{"compound": "Au2CdF8", "space_group": "No. 124", "method": "r2SCAN meta-GGA", "average frequency weighted by the Cd partial VDOS [cm⁻¹]": 129, "average frequency weighted by the Au partial VDOS [cm⁻¹]": 147, "average frequency weighted by the F partial VDOS [cm⁻¹]": 315}